Task: estimate the LAK on r²SCAN geometries result for cubic BN (F-43m) doped with Si on 6.25% of the N sites (5.3×10²¹ cm⁻³) (neutral dopants in a periodic supercell, lattice constants fixed at the undoped r2SCAN values, -43m site symmetry, without SOC) (remark: not checked against measurements; another form is close in energy, and other methods may prefer it; its carriers are neither clearly free nor bound; the valence band edge is ill-defined).
Answer: calculated centre of gravity of the minority-spin impurity band in the band gap above the top of the valence band 1.78 eV, calculated lower edge of the minority-spin impurity band in the gap relative to the VBM 1.38 eV, calculated upper limit of the minority-spin band of impurity gap states above the valence-band maximum (VBM) 2.32 eV, minority-spin in-gap impurity band filling 67 %, projection of the spin-down (minority) in-gap impurity band onto the Si atom 27 % and weight on the first coordination shell of Si of the minority-spin impurity band (IB) within the bandgap 33 %

Task: estimate the TASK on r²SCAN geometries result for β-Ga2O3 (C2/m) with Pb on 4.17% of the Ga sites (1.6×10²¹ cm⁻³) (periodic array of neutral dopants, site beside 6 O, at the undoped r2SCAN lattice, site symmetry m, no spin-orbit coupling) (remark: not checked against measurements; another form is close in energy, and other methods may prefer it).
Answer: calculated centre of gravity of the minority-spin impurity band in the band gap above the top of the valence band 3.25 eV, calculated lower edge of the minority-spin impurity band in the gap relative to the VBM 2.92 eV, calculated upper limit of the minority-spin band of impurity gap states above the valence-band maximum (VBM) 3.34 eV, minority-spin in-gap impurity band filling 0.0 %, projection of the spin-down (minority) in-gap impurity band onto the Pb atom 40 % and weight on the first coordination shell of Pb of the minority-spin impurity band (IB) within the bandgap 48 %

Task: estimate the r²SCAN result for SiGe (F-43m) with Mg on 3.12% of the Ge sites (7.3×10²⁰ cm⁻³) (ordered alloy, periodic array of neutral dopants, at the undoped r2SCAN lattice, no spin-orbit coupling) (remark: not checked against measurements; its carriers are neither clearly free nor bound; the valence band edge is ill-defined).
Answer: calculated centre of gravity of the minority-spin impurity band in the band gap above the top of the valence band 0.11 eV, calculated lower edge of the minority-spin impurity band in the gap relative to the VBM -0.03 eV, calculated upper limit of the minority-spin band of impurity gap states above the valence-band maximum (VBM) 0.36 eV, minority-spin in-gap impurity band filling 23 %, projection of the spin-down (minority) in-gap impurity band onto the Mg atom 5 % and weight on the first coordination shell of Mg of the minority-spin impurity band (IB) within the bandgap 29 %

Q: What does LAK on r²SCAN+rVV10 geometries give for 2H-MoSe₂ (space group P63/mmc) with N replacing 1% of the Se atoms (3.2×10²⁰ cm⁻³) (layered bulk, periodic dopants (q = 0), undoped r2SCAN+rVV10 cell, w/o SOC) (remark: not checked against measurements; its carriers are neither clearly free nor bound; the valence band edge is ill-defined)?
A: The calculated centre of gravity of the minority-spin impurity band in the band gap above the top of the valence band is 0.18 eV, the calculated lower edge of the minority-spin impurity band in the gap relative to the VBM is 0.15 eV, the calculated upper limit of the minority-spin band of impurity gap states above the valence-band maximum (VBM) is 0.22 eV, the minority-spin in-gap impurity band filling is 4 %, the projection of the spin-down (minority) in-gap impurity band onto the N atom is 11 % and the weight on the first coordination shell of N of the minority-spin impurity band (IB) within the bandgap is 15 %.